{"compound": "FeMnSi2", "space_group": "P21, no. 4", "system": "dilute As solute", "method": "DFT (r2SCAN)", "heat of solution of As [eV]": 0.81, "heat of solution of As at saturation [eV]": 1.22, "change of volume by one atom of As [Å³]": 2.5, "excess of the heat at saturation over that from the element [eV]": 0.41}
{"compound": "MnCo4Ge6", "space_group": "I-42m", "system": "dilute As solute", "method": "DFT (r2SCAN)", "heat of solution of As [eV]": 0.13, "heat of solution of As at saturation [eV]": 0.44, "change of volume by one atom of As [Å³]": 0.8, "excess of the heat at saturation over that from the element [eV]": 0.31}
{"compound": "CuSi", "space_group": "Immm", "system": "dilute As solute", "method": "DFT (r2SCAN)", "heat of solution of As [eV]": 0.28, "heat of solution of As at saturation [eV]": 0.53, "change of volume by one atom of As [Å³]": 4.4}
{"compound": "cobalt digermanide", "space_group": "Cmce, no. 64", "system": "dilute As solute", "method": "DFT (r2SCAN)", "heat of solution of As [eV]": -0.15, "heat of solution of As at saturation [eV]": 0.16, "change of volume by one atom of As [Å³]": 0.6}